Simulation summary

Within HSEsol, NaInSe₂ (sodium indium selenide) in R-3m, #166 is found to have a theoretical least direct gap of 2.11 eV, a density of 5.24 g/cm³ and an energy above competing phases of -45 meV/atom.